| compound | symmetry | case | theory | result |
|---|---|---|---|---|
| ordered Rb0.5K0.5MgBi | P4mm, #99 | - | r²SCAN | cell length a 4.939 Å; length of lattice vector c 8.595 Å |
| Ag1 Al3 As2 Se2 | P-4m2, #115 | I replacing Se, site fraction 1/8 | r²SCAN | cell length a 4.036 Å; length of lattice vector c 11.94 Å; average distance from the dopant site to its 4 nearest neighbors 2.941 Å; volume change per atom 2.163 % |
| Cl6 Cs2 Th1 | Fm-3m, #225 | Ba replacing Cs, site fraction 1/8 | r²SCAN | cell length a 10.76 Å; average distance from the dopant site to its 12 nearest neighbors 3.583 Å; volume change per atom -1.934 % |
| Al1 Rh4 Ti1 Zn2 | P4/mmm, #123 | Hf replacing Ti, site fraction 1/4 | r²SCAN | cell length a 4.248 Å; length of lattice vector c 6.058 Å; average distance from the dopant site to its 8 nearest neighbors 2.667 Å; volume change per atom 1.216 % |
| wolframite-type InNbO4 | - | Pb replacing In, site fraction 1/4 | r²SCAN | cell length a 4.922 Å; lattice constant b 5.833 Å; length of lattice vector c 5.189 Å; average distance from the dopant site to its 6 nearest neighbors 2.302 Å; volume change per atom 2.613 % |
| Mo8 Nb1 | I4/mmm, #139 | - | r²SCAN | cell length a 9.498 Å; length of lattice vector c 3.166 Å; volumetric mass density 10.01 g cm⁻³; avg. NN distance r_NN 2.716 Å; mean interatomic distance between molybdenum and its 8 nearest neighbouring atoms 2.739 Å |
| Cd2Hg2STe3 | P3m1 | - | r²SCAN | cell length a 4.534 Å; length of lattice vector c 14.82 Å |
| VIr3 | Pm-3m | Li substituting for V, 1 in 8 | r²SCAN | cell length a 3.806 Å; average distance from the dopant site to its 12 nearest neighbors 2.718 Å; volume change per atom -0.253 % |